Calculated properties

clean Ru(0001) surface, reaction RuO4 → RuO3* + O* at a full inhibitor layer of hexanethiol (bound by HexSH → C6H13S* + ½ H2; 5.7 per nm²), 10 Pa gas pressure, 1.57 nm² cell by transition-state theory on r²SCAN+rVV10 (remark: not checked against measurements; each molecule is taken to wait as the bound ion; from a constrained structure, not a true saddle; other bonds change too; the adsorbed precursor is ionized, so this holds only at about one per cell; the inhibitors move aside, over an unknown barrier; the top may be a constrained point on the way into the layer; with estimated vibrations) → log10 of the frequency factor for reaction of the adsorbed molecule in s⁻¹ at 250 °C 12.1, log10 of the rate constant from the adsorbed state in s⁻¹ at 250 °C 2.8
amorphous SiO2 with 4.1 OH per nm², reaction O-H* + Ru(tmm)(CO)3 → O-Ru(CO)3(tmm·H)* (Ru(tmm)(CO)3 = tricarbonyl(trimethylenemethane)ruthenium) at a full inhibitor layer of trimethoxy(propyl)silane (bound by Si(nPr)(OMe)3 + H* → SiC5H13O2* + CH4O; 2.8 per nm²), 1.45 nm² cell, gas at 10 Pa by transition-state theory on r²SCAN+rVV10 (remark: not checked against measurements; an upper limit; from a constrained structure, not a true saddle; one patch of a glass that a learned potential made; the slab has a lower form; the true top may be higher; with estimated vibrations) → log10 of the frequency factor for reaction of the adsorbed molecule in s⁻¹ at 250 °C 11.9, log10 of the rate constant from the adsorbed state in s⁻¹ at 250 °C -9.4
a-Si₃N₄ with 4.3 NH₂/nm² and 4.3 NH/nm², reaction N-H* + MoCl5 → N-MoCl4* + HCl at a full inhibitor layer of pivalic acid (bound by tBuCOOH + NH2* → C5H9O2* + NH3; 3.4 per nm²), 10 Pa gas pressure, 1.16 nm² cell by transition-state theory on r²SCAN+rVV10 (remark: not checked against measurements; from a constrained structure, not a true saddle; its edge-sharing tetrahedra may be unusually reactive; one patch of a glass that a learned potential made; the slab has a lower form; with estimated vibrations) → log10 of the frequency factor for reaction of the adsorbed molecule in s⁻¹ at 400 °C 10.7, log10 of the rate constant from the adsorbed state in s⁻¹ at 400 °C -31.4
clean W(110) surface, reaction Ru(tmm)(CO)3 → C7H5O3Ru* + H* (by C-H scission; Ru(tmm)(CO)3 = tricarbonyl(trimethylenemethane)ruthenium) at a full inhibitor layer of (dimethylamino)trimethylsilane (bound by SiMe3(NMe2) → SiC5H14N* + ½ H2; 2.0 per nm²), less one molecule per cell,, 10 Pa gas pressure, 1.48 nm² cell by transition-state theory on r²SCAN+rVV10 (remark: not checked against measurements; with estimated vibrations) → log10 of the frequency factor for reaction of the adsorbed molecule in s⁻¹ at 250 °C 13.1, log10 of the rate constant from the adsorbed state in s⁻¹ at 250 °C 10.5
clean TiN(100), reaction Ru(tmm)(CO)3 → Ru(tmm)(CO)2* + CO* (Ru(tmm)(CO)3 = tricarbonyl(trimethylenemethane)ruthenium) at a full inhibitor layer of 1,2,4-triazole (bound by triazole → C2H2N3* + ½ H2; 5.6 per nm²), less one molecule per cell,, 10 Pa gas pressure, 1.78 nm² cell by transition-state theory on r²SCAN+rVV10 (remark: not checked against measurements; a higher saddle may lie on the way; an unconfirmed saddle; its electronic state is in doubt; with estimated vibrations) → log10 of the frequency factor for reaction of the adsorbed molecule in s⁻¹ at 250 °C 11.3, log10 of the rate constant from the adsorbed state in s⁻¹ at 250 °C -7.0
amorphous Al₂O₃ surface bearing 7.2 OH groups per nm², reaction Mo(CO)6 → Mo(CO)5* + CO at a full inhibitor layer of HCOOH (bound by HCOOH + OH* → CHO2* + H2O; 4.5 per nm²), less one molecule per cell,, 10 Pa gas pressure, 1.11 nm² cell by transition-state theory on r²SCAN+rVV10 (remark: not checked against measurements; one patch of a glass that a learned potential made; the slab has a lower form; with estimated vibrations) → log10 of the frequency factor for reaction of the adsorbed molecule in s⁻¹ at 250 °C 12.8, log10 of the rate constant from the adsorbed state in s⁻¹ at 250 °C -1.4